Calculated properties

DFT (LDA) predicts that a neutral magnesium vacancy in MgIn2 (No. 12) (supercell of 27 atoms, under indium-rich conditions) (remark: doubtful: it includes the strain energy of another functional's geometry) has an E_form of 0.54 eV.

vdW-DF2 gives a neutral carbon self-interstitial in SnSi4C5 (No. 160) (30 atoms/cell) a net magnetic moment of the simulation cell (spin only) of 2 μ_B and a largest atomic spin magnetic moment of 0.718 μ_B.

DFT-PBE predicts that a (10-10) film of Sc2Al (about 13 Å thick, with Li for the outermost Sc) has a DOS within ~0.2 eV of E_F of 1.121 states/eV per atom.

MACE-MPA-0+D3(BJ) (machine-learned potential) predicts that Na2TaNbO6 (No. 225) has a formation energy per atom of -2.71 eV per atom.

HSE06@PBE gives the (11-20) surface of alumina (Al2O3) (No. 148) (thickness t = 9.6 Å) a theoretical energy gap of 5.46 eV. Experimentally, bulk Al2O3 (phase not stated) has a band gap of 8.8 eV.

DFT (r2SCAN) predicts that the (100) surface of dicobalt carbide (Co2C) (No. 58) (thickness t = 8.6 Å) has a DOS within ~0.2 eV of E_F of 0.631 states/eV per atom, a near-E_F spin polarization of -48.35 % and a largest atomic spin magnetic moment of 1.293 μ_B.

DFT-PBE gives the (100) surface of ScTaAl2 (Pmn21) (3.8 Å film) a WF of 3.82 eV.

rev-vdW-DF2 predicts that the (11-20) surface of GeC5 (No. 156) (thickness t = 4.1 Å) has a WF of 5.39 eV.